Calculations on In2Ga2TiN5 (space group R3m) with PBEsol+DMFT yield a largest lasting moment of a d shell in the paramagnet of 0.249 μB, a largest instantaneous moment of a d shell of 1.374 μB and a mass enhancement of the quasiparticles of 1.220.
With DFT-r2SCAN, we obtain for SrCu2Zn (space group R-3m) a resistivity at 300 K of 11 μΩ cm.